With PBEsol on r²SCAN geometries, we obtain for Na impurity in RuSi in Pm-3m (chemical potentials bounded by the elemental phases or spontaneous vacancy formation, competing compounds not considered) (remark: the same calculation in r2SCAN missed its lab check; this route is in doubt) an equilibrium activation energy of diffusion by Ru vacancies, from its most stable site (Ru-rich) of 7.77 eV and an equilibrium activation energy of diffusion by Ru vacancies, from its most stable site (Si-rich) of 5.01 eV.